Calculated properties

single Mo adatom on Mo(110) at −3% biaxial strain by transition-state theory on PBEsol with r2SCAN+rVV10's prefactor (remark: not checked against measurements) → rate per path of hopping in the easiest direction (25 °C) 190 s⁻¹, rate per path of hopping in the easiest direction (100 °C) 20000 s⁻¹, rate per path of hopping in the easiest direction (250 °C) 4e+06 s⁻¹, rate per path of hopping in the easiest direction (400 °C) 7.5e+07 s⁻¹
Ru/Rh(2 ML)/Ir(111) (single adatom, pseudomorphic film) by transition-state theory on PBEsol (remark: not checked against measurements; functionals disagree on its spin; the added element's arrangement is assumed) → rate per path of hopping in the easiest direction (25 °C) 1.1e+06 s⁻¹, rate per path of hopping in the easiest direction (100 °C) 2.3e+07 s⁻¹, rate per path of hopping in the easiest direction (250 °C) 7.4e+08 s⁻¹, rate per path of hopping in the easiest direction (400 °C) 5.1e+09 s⁻¹
single Cu adatom on the Rh(100) surface by transition-state theory on PBEsol with r2SCAN+rVV10's prefactor (remark: the same calculation in r2SCAN+rVV10 missed its lab check on barriers) → rate per path of hopping in the easiest direction (25 °C) 13 s⁻¹, rate per path of hopping in the easiest direction (100 °C) 2600 s⁻¹, rate per path of hopping in the easiest direction (250 °C) 1.1e+06 s⁻¹, rate per path of hopping in the easiest direction (400 °C) 3e+07 s⁻¹
Ru monomer on a pseudomorphic Pt monolayer supported on Ru(0001) by transition-state theory on r2SCAN+rVV10 (remark: not checked against measurements; the added element's arrangement is assumed; only a scale, as the barrier is under 3 kT) → rate per path of hopping in the easiest direction (250 °C) 1.3e+11 s⁻¹, rate per path of hopping in the easiest direction (400 °C) 2.3e+11 s⁻¹
single Ni atom adsorbed on TiN(111) with a monolayer of NH in the positions the next N layer would occupy by transition-state theory on r2SCAN+rVV10 (remark: this method missed its lab check on barriers; an idealized termination; the prefactor is assumed, and may be tenfold off) → rate per path of hopping in the easiest direction (25 °C) 5.5e-07 s⁻¹, rate per path of hopping in the easiest direction (100 °C) 0.0047 s⁻¹, rate per path of hopping in the easiest direction (250 °C) 150 s⁻¹, rate per path of hopping in the easiest direction (400 °C) 51000 s⁻¹
single Au adatom on a 1-ML pseudomorphic Au film on W(110) by transition-state theory on RPBE with r2SCAN+rVV10's prefactor (remark: not checked against measurements; the added element's arrangement is assumed) → rate per path of hopping in the easiest direction (25 °C) 2.8e+08 s⁻¹, rate per path of hopping in the easiest direction (100 °C) 1.5e+09 s⁻¹, rate per path of hopping in the easiest direction (250 °C) 9.5e+09 s⁻¹, rate per path of hopping in the easiest direction (400 °C) 2.7e+10 s⁻¹
a single Cu adatom on one layer of pseudomorphic Ru on Cu(111) by transition-state theory on RPBE (remark: not checked against measurements; the adatom is metastable, as it's lower once it enters or rearranges the surface; the adatom is partly embedded, or the surface buckles under it; the program warned about an electronic state; the added element's arrangement is assumed; the prefactor is assumed, and may be tenfold off; only a scale, as the barrier is under 3 kT) → rate per path of hopping in the easiest direction (250 °C) 5.7e+11 s⁻¹, rate per path of hopping in the easiest direction (400 °C) 1.4e+12 s⁻¹
isolated F adatom on graphene by transition-state theory on rev-vdW-DF2 with r2SCAN+rVV10's prefactor (remark: the same calculation in r2SCAN+rVV10 missed its lab check on barriers) → rate per path of hopping in the easiest direction (25 °C) 6.3e+09 s⁻¹, rate per path of hopping in the easiest direction (100 °C) 3.7e+10 s⁻¹, rate per path of hopping in the easiest direction (250 °C) 2.9e+11 s⁻¹, rate per path of hopping in the easiest direction (400 °C) 9e+11 s⁻¹
a single Mo adatom on Co(0001) with Sb in a quarter of its top layer by transition-state theory on r2SCAN+rVV10 with RPBE's prefactor (remark: not checked against measurements; the adatom is metastable, as it's lower once it enters or rearranges the surface; the added element's arrangement is assumed) → rate per path of hopping in the easiest direction (25 °C) 120 s⁻¹, rate per path of hopping in the easiest direction (100 °C) 14000 s⁻¹, rate per path of hopping in the easiest direction (250 °C) 3e+06 s⁻¹, rate per path of hopping in the easiest direction (400 °C) 5.8e+07 s⁻¹
single Co adatom on Ni(111) with both in-plane lattice constants reduced by 1.5% by transition-state theory on RPBE (remark: not checked against measurements) → rate per path of hopping in the easiest direction (25 °C) 7.4e+10 s⁻¹
W monomer on Ta(110) with a quarter of the first-layer atoms replaced by Si by transition-state theory on PBEsol with r2SCAN+rVV10's prefactor (remark: not checked against measurements; the adatom is metastable, as it's lower once it enters or rearranges the surface; the added element's arrangement is assumed) → rate per path of hopping in the easiest direction (25 °C) 2.1e-19 s⁻¹, rate per path of hopping in the easiest direction (100 °C) 4.1e-13 s⁻¹, rate per path of hopping in the easiest direction (250 °C) 6e-06 s⁻¹, rate per path of hopping in the easiest direction (400 °C) 0.057 s⁻¹
single Cr adatom on H-terminated Si(111) (one H per surface Si atom) by transition-state theory on HSE06//r2SCAN+rVV10 with r2SCAN+rVV10's prefactor (remark: the same calculation in r2SCAN+rVV10 missed its lab check on barriers; the program warned about an electronic state; may depend on the cell and k-mesh) → rate per path of hopping in the easiest direction (25 °C) 2.8e+10 s⁻¹, rate per path of hopping in the easiest direction (100 °C) 6.6e+10 s⁻¹